BaMnSn2F8 in P-1 / r2SCAN+U+rVV10 / effective hole mass 6° away from the [110] direction 7.5 m_0 / effective hole mass 22° away from the [1−10] direction 38 m_0
La2Zr2O7 in C2/m / r²SCAN / valence-band hole effective mass at an angle of 39° to c 1.1 m_0 / effective mass of holes in the b direction 3.1 m_0 / m_h* (39° from a*) 8.7 m_0
Sr6Te3SeS2 in C2/m / r2SCAN+rVV10 / hole effective mass along the a axis 0.61 m_0 / effective mass of holes in the b direction 0.61 m_0 / hole effective mass m_h* normal to the (001) plane 1.2 m_0
Na2HgCl4 in Cmmm / r2SCAN+rVV10 / effective mass of holes in the b direction 1.9 m_0 / m_h* along c 3.3 m_0 / hole effective mass along the a axis 5.5 m_0
NbO2F in Ima2 / r²SCAN / m_h* along c 1.9 m_0 / hole effective mass along the a axis 2.8 m_0 / effective mass of holes in the b direction 2.9 m_0
Cu2HgGeTeS3 in Cm / r²SCAN / effective mass of holes in the b direction 0.47 m_0 / m* of holes at 7° from the normal to (001) 1.0 m_0 / hole effective mass at 7° from the a axis 2.1 m_0
K3Ru2O6 in R3 / r²SCAN / m_h* along c 7.0 m_0
C9H6AuClN3PS3 in P-1 / r2SCAN+rVV10 / effective hole mass 8° away from the [110] direction 10 m_0 / valence-band hole effective mass at an angle of 16° to c 30 m_0